DFT results

Hg1 In1 Sb1 [P63/mmc, hexagonal]
functional: HSE06, intrinsic part, bands filled at 300 K
σSH (HSE06): 625 ħ/e S/cm
HSE06 intrinsic SHC for a spin current polarized along its flow direction: 223 ħ/e S/cm

Au8 Pb1 Si1 [P-42m, tetragonal]
functional: HSE06, intrinsic part, bands filled at 300 K
σSH (HSE06): 323 ħ/e S/cm
HSE06 intrinsic SHC for a spin current polarized along its flow direction: 270 ħ/e S/cm

I1 Si1 Th1 [P-3m1, trigonal]
functional: HSE06, intrinsic part, bands filled at 300 K
σSH (HSE06): -90 ħ/e S/cm
HSE06 intrinsic SHC for a spin current polarized along its flow direction: 75 ħ/e S/cm